Simulation summary

crystal	space group	case	method	remark	result
the aqueous cleavage of the Si-O bond of Si(OH)3-OH by acid hydrolysis with H3O⁺	-	4 further explicit waters, etchant at 1 mol/L, associative path	ωB97M-V/C-PCM//B3LYP-D4	this method missed its lab check; the change with temperature is unreliable; probably too high, as the hydronium must stay beside the bond	base-10 logarithm of the per-bond Eyring rate in s⁻¹ at 80 °C and an etchant concentration of 1 mol L⁻¹ 0.5; base-10 logarithm of the per-bond Eyring rate in s⁻¹ at 160 °C and an etchant concentration of 1 mol L⁻¹ 0.8
reactant complex of the gas-phase protolysis Ni(dmap)2 + CH3OH → Ni(CH3O)(dmap) + Hdmap	-	singlet; Hdmap: 1-dimethylamino-2-propanol, dmap: 1-dimethylamino-2-propoxide	ωB97M-V//ωB97X-D3(BJ)	not checked against measurements	enthalpy at 298 K with respect to the infinitely separated reactants -45.8 kJ mol⁻¹
alpha-quartz SiO2	P3221	As on Si's site next to Hf on Si's site, charge 0, spin 1/2, about C1 symmetry, nucleus: Si with 4 O at 1.61 to 1.62 Å, 3.11 Å from the atom with the most spin	HSE06	this charge is never the stable one; the isotropic part lacks core polarization	isotropic hyperfine constant a(²⁹Si) -16.8 MHz; anisotropic HF interaction constant b for ²⁹Si (defined by A∥ = a + 2b) -2.80 MHz
amorphous In-Ga-Zn oxide (In:Ga:Zn = 1:3:6)	-	O atom (bonded to 4 Zn; 2.15 Å from the defect) at an O vacancy (charge +2; the missing O was bonded to 1 Ga and 3 Zn; nearest metals Zn at 2.0 Å, Zn at 2.0 Å, Ga at 2.2 Å, Zn at 2.8 Å and Ga at 3.0 Å)	LAK on r2SCAN geometries	such values missed their lab check; a learned potential made the glass; includes a lasting rearrangement of the glass	¹⁷O NMR quadrupolar coupling parameter C_Q 2.09 MHz
a-InGaZnO (In:Ga:Zn = 2:1:3)	-	O atom (neighbours Zn at 1.92 Å (which has 4 O), Zn at 1.97 Å (4 O), In at 2.19 Å (5 O), In at 2.20 Å (6 O); 2.67 Å from the defect) at an O vacancy holding one H (charge +1; as H on metal; the missing O was bonded to 2 In and 2 Zn; nearest metals Zn at 2.0 Å, In at 2.1 Å, In at 2.4 Å, Zn at 2.5 Å and Zn at 3.5 Å)	r2SCAN ΔSCF	not checked against measurements; a learned potential made the glass; without the cell's charged background, about 0.2 eV higher per unit of positive charge	O 1s XPS binding energy shift vs. the mean over O atoms in the defect-free film 0.47 eV
hydroxylated monoclinic ZrO<sub>2</sub> (-111) facet with 4.5 μ-OH groups per nm²	-	C atom (bonded to 3 H and In, and to Zr of the surface) of intact adsorbed InMe3, adsorption density 0.75 nm⁻²	r2SCAN ΔSCF on r2SCAN+rVV10 geometries	its lab check passed, but had no case like this; a bond of the surface opens	C 1s BE (vs. E<sub>vac</sub> of the adsorbate-free surface, one-point calibration to experiment) 288.09 eV
Ta at the Σ7(321)[-111] symmetric tilt GB in fcc Rh	-	substituted for Rh, areal solute concentration 3.7 atoms/nm²	PBEsol + Landauer transport	the same calculation in r2SCAN missed its lab check on pure metals' clean boundaries; may not be converged	Δγ<sub>GB</sub> (specific resistance change from the clean GB) 0.121 fΩ m²; specific resistance (resistance × area) 0.628 fΩ m²; mean electron reflection probability 59.0 %; Landauer conductance per unit area 0.9399 ×10¹⁵ S/m²
polar orthorhombic (Pca21) ZrO2 with Y on 6.25% of the cation sites and V on 6.25% of the cation sites	-	stress-free, one quasi-random Zr28Y2V2O64 cell	r2SCAN+rVV10	-	average Bader charge per Y atom 2.26 e; average Bader charge per Zr atom 2.69 e; average Bader charge per V atom 2.36 e; average Bader charge per O atom -1.32 e
reaction Ru(Me-amd)2(CO)2* → Ru(CH3NC(CH3)NCH2)(Me-amd)(CO)2* + H* on Ru(0001) precovered with 5.0 H per nm²	-	1.59 nm² cell, Me-amd: N,N'-dimethylacetamidinate	r2SCAN+rVV10//rev-vdW-DF2	the same calculation in rev-vdW-DF2 missed its lab check on clean surfaces' barriers; the search may have missed a lower arrangement of the layer	reaction barrier measured from the adsorbed reactant 0.47 eV; apparent activation barrier, referenced to the gas-phase reactant -4.85 eV
reaction 4 Ti(CH3)Cl3(g) + 3/2 (CH3)2NNH2(g) → TiN(s) + 3 TiCl4(g) + 1/2 HN(CH3)2(g) + CH3NCH2(g) + 2 CH3(g) + 2 CH4(g) + 1/2 NH3(g)	-	-	RPBE//rev-vdW-DF2	this method missed its lab check, putting depositions too far uphill	ΔE<sub>rxn</sub> (electronic) -1.66 eV; ΔG<sub>rxn</sub> (200 °C, each gas at 1 bar) -3.83 eV; ΔG<sub>rxn</sub> (300 °C, each gas at 1 bar) -4.22 eV; ΔG<sub>rxn</sub> (400 °C, each gas at 1 bar) -4.61 eV
a-InGaZnO (In:Ga:Zn = 10:1:1)	-	In atom (bonded to 5 O; 3.89 Å from the defect) at an O vacancy (charge +2; the missing O was bonded to 2 In and 1 Zn; nearest metals Zn at 1.7 Å, In at 2.5 Å, In at 2.6 Å, In at 3.4 Å and In at 3.5 Å)	LAK on r2SCAN geometries	such values missed their lab check, which had only other elements; a learned potential made the glass	¹¹⁵In nuclear quadrupole coupling constant (C_Q) 257 MHz
amorphous Si<sub>3</sub>N<sub>4</sub> with F and NH surface densities of 4.3 and 4.3 nm⁻², respectively	-	etch step (*N)2(*NH)SiF + H2O(g) → (*N)2SiF(OH)···*NH2 (H2O adding across the Si-N back bond (to *NH)), reacting Si (pre-reaction bonds Si–F 1.59, Si–N 1.69/1.80/1.84 Å), 1.16 nm² slab cell	RPBE//r2SCAN+rVV10	not checked against measurements; one patch of a glass that a learned potential made; one site of one small amorphous model; the surface is metastable, as it has a lower form	binding energy of the reactant to the surface (negative if bound) -0.19 eV
zircon (ZrSiO<sub>4</sub>)	-	Y-for-Zr substitution complexed with an Al-for-Si substitution (Y<sub>Zr</sub>–Al<sub>Si</sub>), charge -1, spin 1/2, about Cs symmetry, nucleus: Zr with 8 O at 2.11 to 2.28 Å, 2.28 Å from the atom with the most spin	PBEsol on HSE06 geometries	-	e²qQ/h (⁹¹Zr) -11.0 MHz; Voronoi spin population of the atom -0.010 electrons
gas-phase ligand exchange Nb((CH3)3CN)(N(CH3)2)3 + SiH2I2 → Nb((CH3)3CN)(N(CH3)2)2I + SiH2IN(CH3)2	-	-	transition-state theory with Eckart tunneling on r2SCAN-D4//ωB97X-D3(BJ)	not checked against measurements; overstated, as the saddle lies below the reactants	log₁₀ of the second-order rate constant (cm³ molecule⁻¹ s⁻¹) in the infinite-pressure limit at 100 °C -13.0; log₁₀ of the second-order rate constant (cm³ molecule⁻¹ s⁻¹) in the infinite-pressure limit at 200 °C -13.9; log₁₀ of the second-order rate constant (cm³ molecule⁻¹ s⁻¹) in the infinite-pressure limit at 300 °C -14.4; log₁₀ of the second-order rate constant (cm³ molecule⁻¹ s⁻¹) in the infinite-pressure limit at 400 °C -14.8
ZnTe	F-43m	Fe on Zn's site, net spin 4 μB at charge 0 and 3 μB at charge -1	HISS + one-dimensional multiphonon theory with HSE06 coupling	other routes probably dominate; depends on where the coupling is taken; such values missed their lab check badly, and real capture can be far faster	electron-capture cross section of the 0 charge state at 300 K, direct multiphonon process 1.2e-24 cm²
dissociation of adsorbed Co(CO)<sub>4</sub> into adsorbed Co(CO)<sub>3</sub> and CO on the Co/Si-terminated CoSi(100) surface bearing 2.6 N(CH<sub>3</sub>)<sub>2</sub> per nm²	-	supercell area of 1.17 nm²	RPBE//rev-vdW-DF2	the barrier may be too high, as the path starts above the reactants' lowest state; the saddle is mainly another motion than the bond's breaking	apparent activation barrier, referenced to the gas-phase reactant -0.26 eV
h-boron nitride	P6<sub>3</sub>/mmc, #194	Mg-for-B substitution complexed with B on the N site (Mg<sub>B</sub>–B<sub>N</sub>), at the measured lattice, charge +3, atom: B with 3 N at 1.47 to 1.55 Å, part of the defect	r2SCAN ΔSCF	such values missed their lab check, which had only other elements; less sure, as charge may have moved towards the hole	B 1s core-level shift relative to the perfect crystal 4.46 eV; final-state term of the B 1s CLS (referenced to the defect-free bulk) -0.58 eV
ordered Hf<sub>0.5</sub>Zr<sub>0.5</sub>O<sub>2</sub>	Pc, #7	La-for-Zr substitution complexed with a La-for-Zr substitution (La<sub>Zr</sub>–La<sub>Zr</sub>), polar orthorhombic phase, Hf and Zr in alternate (001) planes, charge -1, spin 1/2, about C1 symmetry, nucleus: Hf with 7 O at 1.98 to 2.30 Å, 3.97 Å from the atom with the most spin	r2SCAN on HSE06 geometries	this charge is never the stable one; the isotropic part lacks core polarization	¹⁷⁷Hf Fermi contact hyperfine interaction 12.1 MHz; ¹⁷⁷Hf anisotropic hyperfine parameter b (A∥ = a + 2b) 4.95 MHz
BH<sub>3</sub>* + I* → BH<sub>2</sub>* + HI* on Mo(321) predosed to 6.3 I per nm²	-	supercell area of 1.11 nm²	optB88-vdW//rev-vdW-DF2	the same calculation in rev-vdW-DF2 missed its lab check on clean surfaces' barriers; the barrier may be too high, as the path starts above the reactants' lowest state; the layer rearranges into a higher form than its reference, and a lower one may exist	activation energy E<sub>a</sub> (reference: reactants adsorbed separately) 2.31 eV; change in apparent activation energy relative to the clean surface, both measured from the gas phase 1.25 eV
hydroxylated monoclinic HfO<sub>2</sub>(-111) with 2.3 terminal and 2.3 bridging OH per nm²	-	ordered monolayer of the aminosilane C10H17NSi (O-H* + R-SiMe2(NMe2) → O-SiMe2R* + HNMe2, R = phenyl), 1-molecule cell, 2.29 molecules/nm²	BEEF-vdW on rev-vdW-DF2 geometries	not checked against measurements	reaction energy per molecule relative to the uncoated surface and gas-phase molecules (negative = favorable) -1.17 eV
reaction MoH2Cp2(g) + 5 SiH2I2(g) → MoSi2(s) + 2 cyclo[CH(SiI3)CHCHCHCH](g) + SiI4(g) + 6 H2(g)	-	-	ωB97M-V with measured sublimation enthalpies and rev-vdW-DF2's formation energy of the solid	this method missed its lab check	Δ<sub>r</sub>H(298 K) -2.51 eV
layered hexagonal GaN alloyed with Sr and Ge (4.17% and 4.17% of the cation sublattice, respectively), flat layers imposed	-	0 GPa, Ga<sub>44</sub>Sr<sub>2</sub>Ge<sub>2</sub>N<sub>48</sub> quasirandom supercell, single configuration	PBEsol	not checked against measurements	relative energy with respect to the wurtzite phase 451.8 meV per formula unit
zinc oxide	-	Ga-for-Zn substitution complexed with an Ag-for-Zn substitution (Ga<sub>Zn</sub>–Ag<sub>Zn</sub>), charge +1, spin 1/2, about C1 symmetry, nucleus: Zn with 4 O at 1.96 to 1.99 Å, 3.08 Å from the atom with the most spin	HSE06	the isotropic part lacks core polarization	⁶⁷Zn HFC tensor eigenvalue of least magnitude -4.27 MHz; ⁶⁷Zn principal hyperfine coupling constant (intermediate in magnitude) -6.31 MHz; ⁶⁷Zn HFC tensor eigenvalue of greatest magnitude -6.74 MHz
180°-twisted heterobilayer of MgCl<sub>2</sub> atop HfS<sub>2</sub> with the stacking sequence AbC AcB	-	stacking sequence read from the bottom up, capital letters denote anions, lattice-matched by strain	rev-vdW-DF2 with spin-orbit coupling	not checked against measurements	vacuum-aligned VBM at Γ (upper-side vacuum) -6.367 eV; layer-resolved VBM weight (layer 1, numbered bottom to top) 100 %; layer-resolved VBM weight (layer 2, numbered bottom to top) 0.00 %; energy of the conduction band bottom at M with the top-side vacuum level set to zero -5.246 eV; contribution of layer 1 from the bottom to the conduction band minimum 100 %; contribution of layer 2 from the bottom to the conduction band minimum 0.00 %
bulk diffusion of C in fcc Au	-	-	PBEsol	the same calculation in r2SCAN missed its lab check	relative stability of substitutional C (energy above the lowest-energy C state there) 0.79 eV; relative energy of interstitial C, referenced to the most stable C state there 0.00 eV
amorphous Ga-Zn oxide (Ga:Zn = 1:5)	-	Zn atom (bonded to 3 O; to 4 O without the defect; 3.00 Å from the defect) at interstitial H (charge -1; as H on metal; nearest metals Zn at 1.6 Å, Zn at 1.8 Å, Zn at 3.0 Å, Zn at 3.0 Å and Zn at 3.2 Å)	LAK on r2SCAN geometries	such values missed their lab check; a learned potential made the glass; usually not the lowest form at this charge	⁶⁷Zn quadrupole coupling C_Q (eQV_zz/h) 51.3 MHz
4H-silicon carbide	P6<sub>3</sub>mc, #186	interstitial Co atom (Co<sub>i</sub>), 4H polytype, charge state +1, spin S = 2/2, scattering by free carriers excluded, 1·10²⁰ defects per cm³, orientationally averaged	PBEsol (partly with r2SCAN force constants) + T-matrix and Boltzmann transport	the same calculation in r2SCAN missed its lab check on dopants that give free carriers; the defect's scattering is probably a little low; leaves out scattering by the defect's spin or reorientation	reduction in lattice thermal conductivity at 300 K 58 %; increase in inverse thermal conductivity at 300 K 3.2 m K/kW
Ir(CH<sub>2</sub>CHCH<sub>2</sub>)(CO)<sub>2</sub> adsorbed on the Ir(100) surface	-	-	RPBE//rev-vdW-DF2	the same calculation in rev-vdW-DF2 missed its lab check	formation energy referenced to solid Ir and gas-phase CH<sub>4</sub>, H<sub>2</sub>O and H<sub>2</sub> 5.50 eV
wurtzite ZnS containing 50 at.% magnesium relative to total cations	-	zero pressure, single Zn<sub>24</sub>Mg<sub>24</sub>S<sub>48</sub> SQS realization, uniform (no nucleation or domain walls) switching through the layered hexagonal structure	r²SCAN	-	P<sub>s</sub> = ΔP/2 along the c axis 59.1 μC cm⁻²
chlorinated α-Al2O3(0001), with 5.1 terminal Cl and 5.1 bridging OH per nm²	-	band of the bend of OH bonded to three Al (mixed with the antisymmetric Al-O stretch of OH bonded to three Al; the lower in wavenumber of 2 such; 7 modes per cell), 1.4 nm² cell	PBEsol	not checked against measurements; less sure, as it couples to atoms that were held; rough, from few k-points	infrared band strength per cell, summed over the two in-plane axes 1300 km/mol
non-crystalline In-Zn oxide of metal composition In:Zn = 1:3	-	O atom (bonded to 3 In; to 3 In and 1 Zn without the defect; 3.95 Å from the defect) at interstitial H (charge -1; as a hydroxyl; nearest metals Zn at 2.3 Å, Zn at 2.4 Å, Zn at 2.4 Å, In at 2.7 Å and Zn at 2.8 Å)	r²SCAN	not checked against measurements; a learned potential made the glass; it may ionize in a larger cell; metals trap two of the electrons, and in HSE06 such forms are almost never as stable as charge +1; includes a lasting rearrangement of the glass; without the cell's charged background, about 0.2 eV higher per unit of positive charge; with the core hole its sign may differ	O 1s XPS binding energy shift (initial-state approximation) referenced to the mean of all O sites in the defect-free film -0.75 eV; initial-state ΔBE(O 1s) vs. the same atom without the defect -0.87 eV
TaN	P-62m	Os migration by the interstitial mechanism	r²SCAN	not checked against measurements; may not be converged with the cell's size	highest saddle-point energy along the Os diffusion path relative to bulk Os 11.64 eV